[r2SCAN] C2GeSi (No. 160) (remark: doubtful: it includes the strain energy of another functional's geometry): E_form = 0.0 eV per atom
[PBE] MgPb4SSe4 (No. 107), +2.4% isotropic strain within the (110) plane: unit-cell edge length a = 4.355 Å, c = 30.91 Å, density = 6.807 g/cm3, mean nearest-neighbour distance = 2.849 Å, shortest Pb nearest-neighbour distance = 2.845 Å, d_max from Pb to its first coordination shell = 3.682 Å